Calculated properties

[r2SCAN+rVV10] GaReI6 (P21/m): V/N = 42.7 Å3/atom
[r2SCAN+rVV10] LaYGa2O6 (No. 15): V/N = 13.8 Å3/atom
[r2SCAN+rVV10] Ni3InP5 (No. 31): V/N = 14.7 Å3/atom
[r2SCAN] Sc4TiMn2Ni (No. 166): V/N = 18.6 Å3/atom
[r2SCAN] K2LiSb3O9 (No. 34): V/N = 14.2 Å3/atom
[r2SCAN+U] ZnCrRhO4 (No. 74): V/N = 10.7 Å3/atom
[r2SCAN] CsTe3I (P21): V/N = 46.0 Å3/atom
[r2SCAN+rVV10] AlCrGeSe5 (No. 62): V/N = 25.4 Å3/atom
[r2SCAN] Ti3MoN5 (No. 36): V/N = 10.2 Å3/atom
[r2SCAN] ScAlSiO5 (No. 2): V/N = 10.3 Å3/atom
[r2SCAN] SrZr(BO3)2 (No. 176): V/N = 12.3 Å3/atom
[r2SCAN] Na2W4O13 (No. 2): V/N = 13.2 Å3/atom
[r2SCAN] Sc2Rh (No. 123): V/N = 19.4 Å3/atom
[r2SCAN] Ba11Fe6O8(AsO4)8 (No. 5): V/N = 16.1 Å3/atom
[r2SCAN+U] YMnInO5 (No. 14): V/N = 11.8 Å3/atom
[r2SCAN] Nb6C (No. 11), spin polarisation off: V/N = 16.2 Å3/atom